Calculations on Pb2Sc7N6 (P63/mmc) with r2SCAN+rVV10 yield a crystal density of 6.37 g/cc, an E_hull (compound itself excluded from the hull) of 48 meV atom⁻¹, an E_coh of 6.13 eV/atom and a density of states at the Fermi energy of 0.33 per eV per atom.
With r2SCAN, we obtain for BaCaO4 (C2/m, no. 12) a crystal density of 4.67 g/cc, an E_hull (compound itself excluded from the hull) of 70 meV atom⁻¹ and an E_coh of 4.63 eV/atom.
With r2SCAN, we obtain for In3Ir (Cmcm, no. 63) a crystal density of 10.66 g/cc, an E_hull (compound itself excluded from the hull) of 26 meV atom⁻¹, an E_coh of 3.82 eV/atom and a density of states at the Fermi energy of 0.34 per eV per atom.
With r2SCAN, we obtain for Cs2B12H12 (Fm-3) a crystal density of 1.89 g/cc, an E_hull (compound itself excluded from the hull) of -182 meV atom⁻¹ and an E_coh of 4.42 eV/atom.
Calculations on Li2TeF6 (P-31m, no. 162) with r2SCAN yield a crystal density of 4.13 g/cc, an E_hull (compound itself excluded from the hull) of 60 meV atom⁻¹ and an E_coh of 3.80 eV/atom.
Calculations on WTa2C3 (P-3m1, no. 164) with r2SCAN yield a crystal density of 14.84 g/cc, an E_hull (compound itself excluded from the hull) of 158 meV atom⁻¹, an E_coh of 8.15 eV/atom and a density of states at the Fermi energy of 0.36 per eV per atom.
Calculations on HfMn2 (P63/mmc) with r2SCAN yield a crystal density of 10.08 g/cc, an E_hull (compound itself excluded from the hull) of -76 meV atom⁻¹, an E_coh of 4.46 eV/atom and a density of states at the Fermi energy of 0.49 per eV per atom.
Calculations on Co3Fe2Mn (P4/mmm, no. 123) with r2SCAN yield a crystal density of 8.25 g/cc, an E_hull (compound itself excluded from the hull) of 2 meV atom⁻¹, an E_coh of 4.68 eV/atom and a density of states at the Fermi energy of 0.15 per eV per atom.
Calculations on Pd7Nb3Te2 (Immm, no. 71) with PBEsol yield a crystal density of 9.60 g/cc, an E_hull (compound itself excluded from the hull) of 79 meV atom⁻¹ and a density of states at the Fermi energy of 0.54 per eV per atom.
With r2SCAN, we obtain for Co3FeGe4 (R3, no. 146) a crystal density of 8.82 g/cc, an E_hull (compound itself excluded from the hull) of 134 meV atom⁻¹, an E_coh of 4.29 eV/atom and a density of states at the Fermi energy of 0.20 per eV per atom.
Calculations on LaPb6Bi (Fm-3m) with r2SCAN yield a crystal density of 10.63 g/cc, an E_hull (compound itself excluded from the hull) of 118 meV atom⁻¹, an E_coh of 3.10 eV/atom and a density of states at the Fermi energy of 0.77 per eV per atom.
Calculations on Pt3Ir5Mo (Imm2, no. 44) with r2SCAN yield a crystal density of 20.67 g/cc, an E_hull (compound itself excluded from the hull) of 18 meV atom⁻¹, an E_coh of 6.63 eV/atom and a density of states at the Fermi energy of 0.65 per eV per atom.
Calculations on Al2Be2MgN4 (P-3m1, no. 164) with r2SCAN yield a crystal density of 3.18 g/cc, an E_hull (compound itself excluded from the hull) of 87 meV atom⁻¹ and an E_coh of 5.27 eV/atom.
Calculations on Al19Co8Li9 (P-31m, no. 162) with r2SCAN yield a crystal density of 3.84 g/cc, an E_hull (compound itself excluded from the hull) of 56 meV atom⁻¹, an E_coh of 3.64 eV/atom and a density of states at the Fermi energy of 0.42 per eV per atom.
Calculations on ZrHf2YN4 (R-3m, no. 166) with PBEsol yield a crystal density of 10.18 g/cc, an E_hull (compound itself excluded from the hull) of 18 meV atom⁻¹ and a density of states at the Fermi energy of 0.28 per eV per atom.
With r2SCAN+rVV10, we obtain for LiMg2AlTe4 (I-42m) a crystal density of 3.87 g/cc, an E_hull (compound itself excluded from the hull) of 4 meV atom⁻¹ and an E_coh of 3.29 eV/atom.